DFT results

With r²SCAN, we obtain for the fcc Al Σ3(111)[1-10] symmetric tilt GB (coherent twin) with Ti solute (occupying Al lattice sites, 7.24 solutes per nm²) (remark: the solute's site lies off the boundary plane) a minimum Ti–Al separation of 2.80 Å, a minimum Ti-Ti distance of 2.82 Å and a dilation normal to the GB plane relative to the clean GB of -0.02 Å.